DFT results

We ran LAK on r2SCAN geometries on a Ga atom (bonded to 4 O; 3.88 Å from the defect) at an O vacancy holding one H (charge +1; as H on metal; the missing O was bonded to 1 In, 1 Ga and 1 Zn; nearest metals In at 1.7 Å, Ga at 2.1 Å, Zn at 2.2 Å, Zn at 2.8 Å and Ga at 3.0 Å) in InGaZnO$_4$ (amorphous, quench rate = 3 K/ps) (remark: such values missed their lab check; a learned potential made the glass) and found that its nuclear quadrupole coupling constant C_Q of ⁷¹Ga is -18.3 MHz.

When a Ga atom (bonded to 5 O at 1.85 to 2.13 Å) in non-crystalline In–Ga–Zn oxide with [In]:[Ga]:[Zn] = 1:2:1 (pristine structure from quench run 4) is calculated with LAK on r2SCAN geometries (remark: such values missed their lab check; a learned potential made the glass), the nuclear quadrupole coupling constant C_Q of ⁷¹Ga is 21.8 MHz.